optB88-vdW gives HfTa3Rh4 in Cm (remark: doubtful: it includes the strain energy of another functional's geometry) a ΔE_mix vs. P21/m TaRh and P21/m HfRh of 33.86 meV per atom.